Calculated properties

ZrSSe/PtSe2 heterobilayer (top/bottom) in AbC/BaC stacking, upper layer S-Zr-Se bottom to top, atomic planes listed from the bottom, A/B/C for anions, layers strained to share one in-plane unit cell by rev-vdW-DF2 (remark: not checked against measurements; sensitive to the choice of valence shells) => energy relative to AbC AcB stacking -16.27 meV per unit cell, interlayer spacing between the facing atomic planes 2.991 Å
a bilayer of SnSSe (S-Sn-Se from the bottom) on ZrSe2 midway between AbC AcB and AbC BaC stacking, sites lettered from the bottom, anions in capitals, strained to a common lattice by optB86b-vdW (remark: not checked against measurements; rough, as the gap is nearly or fully closed; sensitive to the choice of valence shells) => energy relative to AbC AcB stacking 21.45 meV per unit cell, interlayer spacing between the facing atomic planes 3.087 Å